Calculated properties

B<sub>4</sub>SbAsP<sub>2</sub> in Pm (+3% shear strain between [010] and [001]) was studied in r2SCAN meta-GGA, where its hole effective mass m<sub>h</sub>* harmonically averaged over directions equals 0.319 m_0, its energy relative to the unstrained structure equals 4.217 meV per atom and its shear stress τ equals 3.304 GPa.
WPt<sub>4</sub> in I4/m was studied in r2SCAN meta-GGA, where its E<sub>form</sub> equals -0.3 eV/atom.